Computed values

ωB97M-V//r2SCAN+rVV10 predicts that WCl5 adsorbed on bare Si0.5Ge0.5(100), with buckled dimers (p(2×2)) (coverage 0.82 per nm², intact) (remark: the same calculation in r2SCAN+rVV10 missed its lab check; distant slab atoms move, so it may depend on the cell's size; one random arrangement of the alloy; at best metastable, as a reacted form is lower in r2SCAN+rVV10) has an adsorption energy (negative if bound) of -2.94 eV.
RPBE predicts that ruthenium monosilicide (Pm-3m) (pure shear stress on the (112) plane in the [11-1] direction) has a true shear stress (at 1.4% shear strain) of 1.58 GPa, a true shear stress (at 3.5% shear strain) of 4.01 GPa, a true shear stress (at 7% shear strain) of 7.94 GPa and a true shear stress (at 10.5% shear strain) of 11.4 GPa.